Simulation summary

[DFT (LDA)] cubic BAs (space group F-43m), +3.38% shear strain between [110] and [001]: calculated minimum direct band gap = 2.841 eV [experiment: unstrained BAs (F-43m): smallest direct gap 4.12 eV (298 K, ellipsometry)]
[HSE06@PBE] rutile GeO2 (space group P42/mnm), -1% biaxial strain in the (001) plane: calculated minimum direct band gap = 3.435 eV [experiment: unstrained GeO2 (rutile, P42/mnm): optical gap 5.35 eV (direct-allowed transition)]
[hybrid DFT (HSE06)] Ga4PAsSb2 (space group Cm), +1.6% biaxial strain in the (001) plane, other dimensions held: calculated minimum direct band gap = 0.862 eV
[DFT (LDA)] Ba2ZrTiO6 (space group P4/mmm), at 4 GPa: calculated minimum direct band gap = 1.966 eV